Computed values

[r2SCAN with HSE06 band edges] luzonite Ga₀.₇₅Al₀.₂₅As (P4̄3m), magnesium atom occupying a gallium lattice site, ordered compound, μi set to the pure elements (remark: not checked against measurements): formation energy with Fermi level in mid gap = -0.10 eV, most stable charge with Fermi level in mid gap = -1 e
[HSE06] galena (PbS), nitrogen in an interstitial position, using elemental reference phases for the atomic chemical potentials (remark: a lower state may be missing; not checked against measurements): formation energy with Fermi level in mid gap = 2.93 eV, most stable charge with Fermi level in mid gap = -1 e, formation energy with Fermi level at valence band top (charge +1) = 3.19 eV, formation energy with Fermi level at valence band top (charge 0) = 3.21 eV, formation energy with Fermi level at valence band top (charge -1) = 3.33 eV